Simulation summary

We ran GGA-PBEsol on ZrSi2C3 in P3m1 and found that its computed smallest direct gap is 0.814 eV. When BaRhIrGa2 in I-4m2 is calculated with r²SCAN, the heat of formation is -0.65 eV per atom. We ran GGA-PBEsol on orthorhombic TiWCoCu in Pmmm, #47 ([001] axis strained by +2%, remaining dimensions unchanged) (remark: without LO-TO splitting) and found that its highest phonon wavenumber at q = 0 (without LO–TO splitting) is 321 cm-1. We ran HSE on cubic Ag3VTe4 in P-43m, #215 and found that its m_e* is 1.07 m0.